DFT results

r²SCAN+D4 gives lanthanum substituting for barium (14-fold site) in Ba5P4 [Cmce] (1 in 20) a substitution energy of 0.25 eV.
PET-OMat-S (machine-learned potential) gives SnLaMg [I4/mmm] (remark: without LO-TO splitting) a top optical phonon of 209 cm-1.
rVV10 gives VMoS3Se [P1] a density of states within about 0.4 eV of the Fermi level of 0.586 states/eV per atom.
GGA-PBEsol predicts that CuNiScMg [F-43m] (remark: without LO-TO splitting) has a top optical phonon of 292 cm-1.
r2SCAN meta-GGA gives a (010)-oriented surface of CuLa2Si2 [C2/m] (8.4 Å film) a surface energy of 1.28 J/m2.
GGA-PBEsol predicts that aluminum substituting for germanium in Nb2TaGe2 [P4/mbm] (1 in 12) has a density of states within about 0.4 eV of the Fermi level of 0.534 states/eV per atom.
r2SCAN meta-GGA gives ordered Zr2Al0.25In0.75 [Imm2] an energy of formation of -0.36 eV/atom.
r²SCAN+SOC gives a (001)-oriented surface of Pt3Nb2 [Immm] (14.2 Å film) a density of states within about 0.2 eV of the Fermi level of 1.032 states/eV per atom.
r²SCAN+rVV10 gives a (110)-oriented surface of full-Heusler SnNi2Nb (10.8 Å film) a work function of 4.69 eV.
HSE06 hybrid DFT gives a (001)-oriented surface of CuAg8 [P-1] (6.1 Å film) (remark: doubtful) a work function of 4.07 eV.
N12-SX predicts that a (10-10)-oriented surface of 2H delafossite cuprous aluminate (9.9 Å film) has an electron affinity of 2.32 eV.
GGA-PBEsol predicts that a (100)-oriented surface of In2Ba3Ge2 [Immm] (6.7 Å film) has a surface energy of 0.72 J/m2.